Simulation summary

- NH3 adsorbed on Rh(111) precovered with 1.9 (EtCp) per nm², 1.57 nm² cell: r2SCAN+rVV10//rev-vdW-DF2 (remark: the same calculation in rev-vdW-DF2 missed its lab check on clean surfaces; the slab's lower magnetic state isn't used) adsorption energy E_ads (negative = bound) -0.83 eV
- Hf(NMe2)4 adsorbed on amorphous HfO2 with 6.7 OH per nm², coverage 0.84 per nm², intact: RPA+rSE@PBEsol//r2SCAN+rVV10 (remark: not checked against measurements; one small patch, and a learned potential made the glass; at best metastable, as a reacted form is lower in r2SCAN+rVV10; a bond of the surface opens) adsorption energy (negative if bound) -2.27 eV
- F₂ adsorbed on H-terminated 4H-SiC(0001), with one H on each top Si atom, coverage 1.02 per nm², intact: rev-vdW-DF2//r2SCAN+rVV10 (remark: not checked against measurements; at best metastable, as a reacted form is lower in r2SCAN+rVV10) adsorption energy (negative if bound) -0.08 eV
- EtSH adsorbed on a free monolayer of MoS2, coverage 0.72 per nm², intact: ωB97M-V//r2SCAN+rVV10 (remark: not checked against measurements) adsorption energy (negative if bound) -0.39 eV
- Ru(EtCp)2 adsorbed on Si0.5Ge0.5(100)-(2×1), with one H on each dimer atom, coverage 0.82 per nm², intact: RPBE-D3//r2SCAN+rVV10 (remark: not checked against measurements; one random arrangement of the alloy) adsorption energy (negative if bound) -0.61 eV
- ClF3 adsorbed on α-quartz SiO2(0001) with 9.7 geminal silanols per nm², coverage 0.70 per nm², intact: r2SCAN+rVV10 (remark: this method missed its lab check) adsorption energy (negative if bound) -0.50 eV
- monatomic O adsorbed on the (100) face of germanium (2×1 reconstruction, one SH and one H per surface dimer, every SH along the same edge of the dimer row), coverage 0.78 per nm²: rev-vdW-DF2//r2SCAN+rVV10 (remark: not checked against measurements; a bond of the surface opens) adsorption energy (negative if bound) -5.54 eV, adsorption energy using one-half the total energy of free O₂ as the zero -2.46 eV
- SiCl₃CH₃ on Si-terminated Mo₃Si(110): rev-vdW-DF2 (remark: this method missed its lab check) adsorption energy E_ads (negative = bound) -0.48 eV, formation energy referenced to gas-phase CH₄, SiH₄, HCl and H₂ -2.86 eV
- SiH(NMe2)3 adsorbed on β-Si3N4(0001) with 6.0 F and 6.0 NH per nm², coverage 0.67 per nm², intact: r2SCAN+rVV10 (remark: not checked against measurements) adsorption energy (negative if bound) -0.72 eV
- Co(CO)₃(NO) adsorption complex on OH-covered amorphous Al₂O₃, with 7.2 OH groups/nm², coverage 0.90 per nm², intact: rev-vdW-DF2//r2SCAN+rVV10 (remark: not checked against measurements; one small patch, and a learned potential made the glass; the surface is metastable, as it has a lower form) adsorption energy (negative if bound) -0.52 eV
- HF/Pt(111), clean surface, coverage 0.94 per nm², intact: RPA@PBEsol//r2SCAN+rVV10 (remark: not checked against measurements) adsorption energy (negative if bound) -0.04 eV
- CF₂ on Si(100)-(2×1) where every dimer carries one OH on one atom and one H on the other, the OH always on the same side of the row, coverage 0.85 per nm², intact: RPBE-D3//r2SCAN+rVV10 (remark: not checked against measurements; at best metastable, as a reacted form is lower in r2SCAN+rVV10) adsorption energy (negative if bound) -0.32 eV
- CH₄/NiAl(110) adsorption system (Al/Ni-terminated, 5.3 CH₃/nm² preadsorbed), 0.94 nm² cell: optB88-vdW//rev-vdW-DF2 (remark: the same calculation in rev-vdW-DF2 missed its lab check on clean surfaces) adsorption energy E_ads (negative = bound) -0.22 eV, shift in adsorption energy vs. the clean surface (positive if weaker) -0.08 eV
- Si-terminated TiSi(210) (lattice constants b < c < a) with adsorbed SiBr₃CH₃: rev-vdW-DF2 (remark: this method missed its lab check) adsorption energy E_ads (negative = bound) -0.77 eV, formation energy referenced to gas-phase CH₄, SiH₄, HBr and H₂ -3.02 eV
- NH2 adsorbed on hydroxylated anatase TiO2(001), with 4.7 terminal OH per nm², coverage 0.78 per nm², intact: RPBE-D3//r2SCAN+rVV10 (remark: not checked against measurements; the real surface's reconstruction is left out) adsorption energy (negative if bound) -0.51 eV
- atomic Cl adsorbed on Si-terminated MnP-type RhSi(011) (axes b < a < c) precovered with 3.8 (Cp) per nm², 1.58 nm² cell: r2SCAN+rVV10//rev-vdW-DF2 (remark: the same calculation in rev-vdW-DF2 missed its lab check on clean surfaces; the layer rearranges into a higher form than its reference, and a lower one may exist; the search may have missed a lower arrangement of the layer) adsorption energy E_ads (negative = bound) -3.33 eV
- CH₃C(CH₂)CH₃ on Mo(321): rev-vdW-DF2 (remark: this method missed its lab check) adsorption energy E_ads (negative = bound) -1.68 eV, formation energy ΔE_f with respect to gaseous CH₄ and H₂ 1.61 eV
- SiH₄ on C(111):H (diamond, one H per topmost C), coverage 1.14 per nm², intact: rev-vdW-DF2//r2SCAN+rVV10 (remark: not checked against measurements) adsorption energy (negative if bound) -0.16 eV
- hexafluoroacetylacetone (enol) adsorbed on bare bixbyite Y2O3(111), coverage 0.52 per nm², intact: ωB97M-V//r2SCAN+rVV10 (remark: not checked against measurements; at best metastable, as a reacted form is lower in r2SCAN+rVV10) adsorption energy (negative if bound) -3.51 eV
- SiF2I2 adsorbed on Si-terminated hexagonal MoSi2(10-11): RPBE//rev-vdW-DF2 (remark: the same calculation in rev-vdW-DF2 missed its lab check) adsorption energy E_ads (negative = bound) 0.24 eV, formation energy referenced to gas-phase HF, SiH₄, HI and H₂ -3.13 eV
- cyclo[CH(CH₂CH₃)CH₂CH₂CH₂CH₂CH₂] surface species on ruthenium (0001): r2SCAN+rVV10//rev-vdW-DF2 (remark: the same calculation in rev-vdW-DF2 missed its lab check) adsorption energy E_ads (negative = bound) -1.17 eV, formation energy ΔE_f with respect to gaseous CH₄ and H₂ 4.54 eV
- RuCp2 adsorbed on Al-terminated RuAl(100) precovered with 5.0 C2H5 per nm², 1.61 nm² cell: RPBE//rev-vdW-DF2 (remark: the same calculation in rev-vdW-DF2 missed its lab check on clean surfaces) adsorption energy E_ads (negative = bound) 0.26 eV, shift in adsorption energy vs. the clean surface (positive if weaker) 0.12 eV
- cyclo[CH2CH2CH2CHCH] adsorbed on Cu(111): rev-vdW-DF2 (remark: this method missed its lab check) adsorption energy E_ads (negative = bound) -0.59 eV, formation energy ΔE_f with respect to gaseous CH₄ and H₂ 4.22 eV
- SiH₂Cl₂ adsorbate on the Ti-terminated face of bare TiN(111), coverage 1.08 per nm², intact: r2SCAN+rVV10 (remark: this method missed its lab check; the slab's magnetism is unchecked; the slab's magnetism is probably much exaggerated; at best metastable, as a reacted form is lower in r2SCAN+rVV10) adsorption energy (negative if bound) -3.17 eV